According to DFT-PBEsol, Cs on the Ba site in BaCu2O2 (I4_1/amd) (1 of 6 replaced) (remark: doubtful) has a total magnetization of the cell of 0.062 μB and a highest spin magnetic moment among all atomic sites of 0.008 μB.

At the DFT (LDA) level, O on the N site (next to 3 Al and 3 Y) in Y3Sc2Al2N7 (C2/m) (1 of 21 replaced) (remark: doubtful) shows a total magnetization of the cell of 0.005 μB and a highest spin magnetic moment among all atomic sites of 0.000 μB.

At the DFT-r2SCAN level, Se on the N site (site 1 of 4) in Sr2TaN3 (C2/c) (1 of 12 replaced) shows a total magnetization of the cell of 1 μB and a highest spin magnetic moment among all atomic sites of 0.122 μB.

At the LDA+U level, Ti on the W site in calcium tungstate (C2/c) (1 of 4 replaced) shows a total magnetization of the cell of 2.001 μB and a highest spin magnetic moment among all atomic sites of 0.463 μB.

According to r2SCAN+D3(BJ)-ATM, H substituting for O in scheelite-type SrMoO4 (I41/a) (6.25% H) has a total magnetization of the cell of 1 μB.

According to DFT (LDA), a neutral O-site vacancy (4-fold site) in FeBiO4 (Cmmm) (calculated in a cell of 24 atoms) (remark: doubtful: a label or description may not fit the structure that was computed) has a total magnetization of the cell of 17.9 μB.

At the rVV10 level, vanadium on the S site in β-gallium(II) sulfide (1 of 16 replaced) (remark: doubtful: the moment doesn't fit the electron count, so bands are partly filled on this k-mesh) shows a total magnetization of the cell of 3.875 μB and a highest spin magnetic moment among all atomic sites of 2.875 μB.

According to optB88-vdW, N substituting for O in rock-salt ZnO (Fm-3m) (25% N) (remark: doubtful) has a total magnetization of the cell of 0.307 μB and a highest spin magnetic moment among all atomic sites of 0.145 μB.

According to r2SCAN+rVV10, a neutral Rb-site vacancy in Rb2ScAgF6 (R-3) (calculated in a cell of 40 atoms) has a total magnetization of the cell of 1 μB and a highest spin magnetic moment among all atomic sites of 0.192 μB.

At the DFT-r2SCAN level, a neutral Cr-site vacancy in RbCrC2O6 (R-3) (calculated in a cell of 40 atoms) shows a total magnetization of the cell of 6 μB and a highest spin magnetic moment among all atomic sites of 2.128 μB.

According to DFT-HSE06, the neutral Ga self-interstitial in TiMnGaC (P6_3mc) (calculated in a cell of 32 atoms) (remark: doubtful) has a total magnetization of the cell of 22.67 μB.

According to DFT-PBEsol, Hf on the Mg site in B4 magnesium selenide (1 of 24 replaced) (remark: doubtful: the moment doesn't fit the electron count, so bands are partly filled on this k-mesh) has a total magnetization of the cell of 1.75 μB and a highest spin magnetic moment among all atomic sites of 0.779 μB.